| Compound | Symmetry | System | Theory | Remark | Result |
|---|---|---|---|---|---|
| Fe2BiSbO8 | Immm | - | r²SCAN | - | calculated minimum vertical band gap 0.935 eV |
| TaNb2Mo8 | C2/m | +2% biaxial strain in the (001) plane | vdW-DF3-opt2 | - | density of states N(E) averaged over approximately E_F ± 0.4 eV 0.557 states/eV per atom |
| C10H4Br4N2 | Cc | at 6 GPa | r2SCAN+D3(BJ)-ATM | doubtful | directional harmonic mean hole mass ⟨1/m_h*⟩⁻¹ 2.115 m₀ |
| In2AlAs3 | Cmcm | - | GGA-PBEsol | - | lowest optical phonon frequency at Γ (imaginary shown as negative) 22.01 1/cm; optical reflectivity at a wavelength of 589 nm 58.16 %; RI at 589 nm 5.048; extinction coefficient κ (λ = 589 nm) 3.418; RI at 193 nm 0.991; extinction coefficient κ (λ = 193 nm) 2.287 |
| MoCo4Al5 | P4/mmm | +1.2% biaxial strain in the (001) plane | r2SCAN+SOC | - | volume per atom 12.2 Å³/atom |
| Mn2Fe3Pt2Ni | Pmm2 | at 9 GPa | SevenNet-0 (machine-learned potential) | not the ground state; doubtful: it relaxed to a cell whose proportions differ from the given one's by over 8% | volume per atom 11.9 Å³/atom |
| Sc2CoAl | P4/mmm | on the lattice of Sc2CoIn | GGA-PBEsol | - | average nearest-neighbour interatomic distance 2.809 angstrom; average of the 14 shortest interatomic distances from the Al site 3.180 angstrom |
| Ag3BiSe4 | I-42m | -1.2% biaxial strain in the (001) plane | r²SCAN | - | strain component in the direction normal to (001) 1.970 % |
| ordered Cs0.25Li0.75TaS3 | Im-3 | - | N12 | - | volume per atom 19.2 Å³/atom |
| FeCo2Ni | I-4m2 | -1.6% biaxial strain in the (001) plane | PBEsol+DMFT | - | maximum long-time d-shell magnetic moment in the paramagnetic phase 1.862 Bohr magnetons; largest unscreened (instantaneous) d-shell local moment 2.393 Bohr magnetons |
| YbIn2O4 | C2/m | +1.5% shear strain between [0001] and [1-100] | HSE | 4f levels left out | calculated minimum vertical band gap 1.937 eV |
| SrCu2SiS4 | I-4 | - | GGA-PBEsol | - | volume per atom 20.6 Å³/atom |
| Sn8GePb7 | P-4 | at 1 GPa | LAK | - | calculated bandgap energy 0.00 eV |
| Sr2CrNbO6 | C2/m | spins ferromagnetic | RPA@r2SCAN | doubtful: it includes the strain energy of another functional's geometry | enthalpy of formation -3.02 eV atom⁻¹ |
| ordered In0.25Al0.75As0.5P0.5 | P3m1 | -1.5% uniaxial strain along [11-20] | DD-PBE0 | - | calculated bandgap energy 1.99 eV |
| GePb3 | Pmmn | - | OFR2 | doubtful: it includes the strain energy of another functional's geometry | enthalpy of formation 0.24 eV atom⁻¹ |
| Cu2NiSnO4 | P2/m | spins up-up-down-down | GGA-PBEsol | - | maximum local spin moment 1.490 Bohr magnetons; relative energy E_rel (ferromagnetic start = 0) -8.228 meV per Ni atom |
| NbMoN2 | R-3m | at 12 GPa | GGA-PBEsol | - | density of states N(E) averaged over approximately E_F ± 0.2 eV 0.608 states/eV per atom; average Fermi velocity 5.773 10⁵ m/s |
| full-Heusler TiFe2Ge | Fm-3m | - | r²SCAN | - | a 5.738 angstrom; calculated density 8.162 g/cm3; average nearest-neighbour interatomic distance 2.485 angstrom |
| TiNb3Co8Al4 | Pm-3m | - | MACE-MPA-0 (machine-learned potential) | - | enthalpy of formation -0.46 eV atom⁻¹ |
| ordered Mg0.25Cd0.75Se0.75Te0.25 | Pmm2 | - | r²SCAN | - | calculated density 6.329 g/cm3; average nearest-neighbour interatomic distance 2.817 angstrom; a 4.062 angstrom; unit-cell parameter b 5.750 angstrom; lattice parameter c 8.157 angstrom; average of the 6 shortest interatomic distances from the Cd site 2.887 angstrom |
| PbHgS2 | P4/mmm | - | r2SCAN+SOC | - | volume per atom 23.6 Å³/atom |
| Mn2Rh3Sb | P-3m1 | +1.5% biaxial strain in the (0001) plane | mBEEF | - | calculated bandgap energy 0.00 eV |
| Y2FeNiGe4 | Amm2 | - | HSE | without LO-TO splitting | highest-frequency Γ mode without LO–TO splitting 330 1/cm |
| RuMo2SiN2 | P4mm | - | PET-OMat-S (machine-learned potential) | - | volume per atom 11.5 Å³/atom |
| ordered PbZnS0.5Te1.5 | C2/m | - | MACE-MPA-0 (machine-learned potential) | - | enthalpy of formation -0.33 eV atom⁻¹ |
| Zr3MoCN3 | P4/mmm | - | MACE-MPA-0 (machine-learned potential) | - | C44 116.7 GPa; ν (Hill average) 0.283; polycrystalline longitudinal sound velocity 8.035 km/s; transverse sound velocity v_t of the polycrystalline aggregate 4.420 km/s; Debye temperature derived from elastic moduli 644.4 K |
| AlGa4NP4 | R3m | -4.5% biaxial strain in the (0001) plane | HISS | - | calculated minimum vertical band gap 1.061 eV |
| Li3SbO4 | I4/mmm | - | r²SCAN | - | a 4.120 angstrom; lattice parameter c 8.545 angstrom; calculated density 4.729 g/cm3; average nearest-neighbour interatomic distance 2.004 angstrom |
| La3RuSi | Pm-3m | - | GGA-PBEsol | - | volume per atom 29.9 Å³/atom |
| RbAlSbH | P63mc | - | HLE17 | - | directional harmonic mean hole mass ⟨1/m_h*⟩⁻¹ 0.300 m₀ |
| Sr2Pd3ZnGe4 | P-4m2 | - | r2SCAN+SOC | - | density of states N(E) averaged over approximately E_F ± 0.2 eV 0.421 states/eV per atom |